First-principles data

Q: What does DD-PBE0 on HSE06 geometries give for a Mg substitutional (Mg_Si) in Si (charge -1, spin 1/2, about C3v symmetry, nucleus: Si with 4 Si at 2.32 to 2.36 Å, 2.32 Å from the atom with the most spin, mean of 3 alike) (remark: rough, as it's sensitive to the k-mesh; the isotropic part lacks core polarization)?
A: The isotropic ²⁹Si hyperfine coupling a is 4.81 MHz and the axial ²⁹Si hyperfine coupling b (A∥ = a + 2b) is -2.41 MHz.